Computed values

[r2SCAN meta-GGA] Ag2GaAl2C (P-3m1): volume = 15 Å³/atom